the reaction Ru(C2H5)Cp(CO)* → RuCp(CO)* + C2H5* on Ru(0001) was studied in optB88-vdW//rev-vdW-DF2 (remark: this method puts whole depositions too far uphill), where its reaction energy with each species adsorbed separately equals -0.59 eV.

Al(CH$_3$)$_2$(a) + MoOF$_4$(a) → Al(CH$_3$)$_2$F(a) + MoOF$_3$(a) on a Mo(110) surface was studied in optB88-vdW//rev-vdW-DF2 (remark: this method puts whole depositions too far uphill; a pose with a barely broken bond is lower), where its reaction energy with each species adsorbed separately equals -1.04 eV.